## zinc-blende ZnS (space group F4̄3m), under biaxial strain of -1% in the (001) plane
PBEsol on HSE06 bands+SOC results
μn (directional avg., T = 300 K): 468.8 cm² V⁻¹ s⁻¹
electron mobility (strain-plane average, 300 K): 468.3 cm² V⁻¹ s⁻¹
out-of-plane electron mobility at 300 K under in-plane strain: 469.9 cm² V⁻¹ s⁻¹
isotropically averaged hole mobility (T = 300 K): 56.59 cm² V⁻¹ s⁻¹
300 K average hole mobility in the plane of the applied strain: 58.51 cm² V⁻¹ s⁻¹
mobility of holes along the normal to the strained plane at T = 300 K: 52.74 cm² V⁻¹ s⁻¹
experiment: unstrained ZnS (cubic, F-43m): electron mobility = 165 cm²/(V s) (300 K); unstrained ZnS (β, zincblende, F-43m): hole mobility = 10 cm²/(V s)

## AuCuSn2 (space group P-3m1)
r2SCAN results
bulk elastic modulus: 90 GPa

## ZnTe (zinc telluride), at 1.5 GPa
PET-OMAD-S (machine-learned potential) results
Hill-averaged shear modulus GH: 23.26 GPa
Young's modulus (Voigt–Reuss–Hill average): 61.17 GPa
single-crystal elastic constant C11: 74.18 GPa
single-crystal elastic constant C12: 45.46 GPa
single-crystal elastic constant C44: 32.14 GPa
ν_VRH: 0.315
experiment: ZnTe (F-43m) at ambient pressure: shear modulus = 23.5 GPa, Young's modulus = 61.1 GPa, C11 = 71.3 GPa (300 K), Poisson's ratio = 0.3; ZnTe (cubic, F-43m) at ambient pressure: C12 = 40.9 GPa, C44 = 31.15 GPa (single crystal, 298 K, constant E)

## InAlO₃ (space group R3m)
PBEsol results
Hill-averaged shear modulus GH: 88.54 GPa
Young's modulus (Voigt–Reuss–Hill average): 231.1 GPa
single-crystal elastic constant C11: 304.6 GPa
single-crystal elastic constant C12: 158.5 GPa
single-crystal elastic constant C13: 131.6 GPa